bare (111) face of Pt, one impact of a neutral 14.3 eV Xe atom, θ$_i$ = 45° from the normal, impact parameters b$_1$ = 1.40 Å and b$_2$ = 1.12 Å (both top-layer Pt), T$_s$ = 0 K
functional: r2SCAN molecular dynamics
remark: not checked against measurements; one trajectory, not a mean
outgoing kinetic energy of the scattered xenon projectile: 6.98 eV
E$_f$/E$_i$ of the scattered Xe: 48.8 %
θ$_f$ (scattered Xe, from normal): 46 deg
scattering angle θ of reflected xenon (from the direction of incidence): 89 deg